Simulation summary

With r2SCAN+rVV10, we obtain for Sc2S3 (Pbcn) a mass per unit volume of 3.04 g/cm³ and an atomization energy per atom of 5.67 eV atom⁻¹. In experiments on Sc2S3 (Fddd), the cohesive energy is 5.71 eV per atom (heats of formation). In experiments on Sc2S3 (orthorhombic, Fddd), the density is 2.91 g/cm³ (298 K).

With GGA-PBE, we obtain for GaSi2Te (P-3m1) a mass per unit volume of 3.90 g/cm³, a ΔE vs. competing phases of 32 meV per atom and an atomization energy per atom of 3.69 eV atom⁻¹.

Calculations on Ti6Ag2Zn (I4/mmm) (no spin) with r²SCAN yield a mass per unit volume of 6.26 g/cm³, an atomization energy per atom of 4.01 eV atom⁻¹ and an electronic DOS g(EF) of 0.55 per eV per atom.

With r²SCAN, we obtain for PbSc2S4 (Pnma) a mass per unit volume of 4.65 g/cm³, a ΔE vs. competing phases of -5 meV per atom and an atomization energy per atom of 5.01 eV atom⁻¹. Experiment gives PbSc2S4 (orthorhombic) a density of 4.711 g/cm³ (X-ray density).

Calculations on Sr3BiN (Pm-3m) with GGA-PBE yield a mass per unit volume of 5.58 g/cm³ and an atomization energy per atom of 3.40 eV atom⁻¹.

With r²SCAN, we obtain for Rb2K4O3 (P-3m1) a mass per unit volume of 3.02 g/cm³, a ΔE vs. competing phases of 3 meV per atom and an atomization energy per atom of 2.62 eV atom⁻¹.

Calculations on Mn12F23 (Imm2) with r2SCAN+U+rVV10 yield a mass per unit volume of 3.92 g/cm³ and a ΔE vs. competing phases of 48 meV per atom.

Calculations on Cu3PO4 (I-42m) (without spin polarization) with r2SCAN+rVV10 yield a mass per unit volume of 5.39 g/cm³, an atomization energy per atom of 4.63 eV atom⁻¹ and an electronic DOS g(EF) of 0.10 per eV per atom.